AgAlSe₂(101)/InP(110) heterostructure; r2SCAN+rVV10 with HSE06 band edges; valence band offset ΔEv (positive if lower in InP) -0.66 eV; conduction band offset ΔEc (positive if lower in InP) 0.27 eV
KBr(100)/BaSiO₃(001) heterostructure; r2SCAN+rVV10 with HSE06 band edges; valence band offset ΔEv (positive if lower in BaSiO₃) 0.20 eV; conduction band offset ΔEc (positive if lower in BaSiO₃) -0.74 eV
CuAlTe₂(110)/AgInSe₂(110) heterostructure; r2SCAN+rVV10 (remark: not checked against measurements); valence band offset ΔEv (positive if lower in AgInSe₂) 0.65 eV; conduction band offset ΔEc (positive if lower in AgInSe₂) 1.87 eV
CaH₂(011)/RbF(100) heterostructure; r2SCAN+rVV10 with HSE06 band edges; valence band offset ΔEv (positive if lower in RbF) 4.05 eV; conduction band offset ΔEc (positive if lower in RbF) 0.44 eV
Pnma Bi2S3(100) on I-42d CdSnP2(110); r2SCAN+rVV10 with HSE06 band edges; valence band offset ΔEv (positive if lower in CdSnP₂) -1.31 eV
RbTbSe₂(101̄4)/La₂SiO₅(100) heterostructure; r2SCAN+rVV10 with HSE06 band edges (remark: 4f levels left out); valence band offset ΔEv (positive if lower in La₂SiO₅) 2.00 eV; conduction band offset ΔEc (positive if lower in La₂SiO₅) -1.70 eV
P4mm PbTiO3(100) on I4/mmm Bi2O2Se(101); r2SCAN+rVV10 with HSE06 band edges; valence band offset ΔEv (positive if lower in Bi₂O₂Se) -0.34 eV
ScAlO₃(001)/CuAlS₂(110) heterostructure; r2SCAN+rVV10 with HSE06 band edges; valence band offset ΔEv (positive if lower in CuAlS₂) -2.14 eV; conduction band offset ΔEc (positive if lower in CuAlS₂) 1.26 eV
CdGeAs₂(110)/AlInP₂(100) [zincblende (110)] heterostructure, coincidence cell 3; r2SCAN+rVV10 (remark: this method missed its lab check); valence band offset ΔEv (positive if lower in AlInP₂) 0.64 eV; conduction band offset ΔEc (positive if lower in AlInP₂) -1.04 eV
R-3m YOF(0001) on Fm-3m BaS(100); r2SCAN+rVV10 with HSE06 band edges; valence band offset ΔEv (positive if lower in BaS) -2.35 eV; conduction band offset ΔEc (positive if lower in BaS) 1.25 eV
I41/a SrMoO4(112) on I-42d SiO2(110); r2SCAN+rVV10 with HSE06 band edges; valence band offset ΔEv (positive if lower in SiO₂) 0.71 eV; conduction band offset ΔEc (positive if lower in SiO₂) -1.94 eV
rhombohedral LaAlO₃(0001)/MgB₉N(0001) heterostructure; r2SCAN+rVV10 with HSE06 band edges; valence band offset ΔEv (positive if lower in MgB₉N) -2.48 eV; conduction band offset ΔEc (positive if lower in MgB₉N) 0.41 eV